Calculated properties

At the PET-OMAD-S (machine-learned potential) level, a neutral Ca vacancy in CaYPt2 in P4/mmm (32-atom cell, from the pure elements) shows a defect formation energy of 2.85 eV.
According to PET-OMat-S (machine-learned potential), the V_In× defect (site 6 of 6) in In6P2As3Sb in P1, No. 1 (24-atom cell, from the pure elements) has a defect formation energy of 3.06 eV.
According to HSE, a neutral Ti-on-Mo antisite (site 2 of 3) in TiMo7 in R-3m (32-atom cell, Ti-rich) (remark: doubtful: it includes the strain energy of another functional's geometry) has a defect formation energy of -0.33 eV.
According to GGA-PBEsol, the Vac_Co× defect in VRuCoSi3 in R3m, No. 160 (24-atom cell, from the pure elements) has a defect formation energy of 2.95 eV.
At the optB88-vdW level, the In_Al× defect in In2AlPAs2 in P-3m1, No. 164 (24-atom cell, from the pure elements) (remark: doubtful: it includes the strain energy of another functional's geometry) shows a defect formation energy of 0.87 eV.
At the GGA-PBEsol level, the V_Ta× defect in Ta2Ru3In in P4/mmm, No. 123 (24-atom cell, from the pure elements) shows a defect formation energy of 2.06 eV.
At the DFT-LDA level, the V_Ca× defect in Ca2Pt7CuP3 in I-4m2, No. 119 (26-atom cell, from the pure elements) (remark: doubtful: it includes the strain energy of another functional's geometry) shows a defect formation energy of 4.87 eV.
At the GGA-PBEsol level, a neutral Ti-on-Ir antisite in HfTiIr4Zn2 in P4/mmm (32-atom cell, from the pure elements) shows a defect formation energy of 1.42 eV.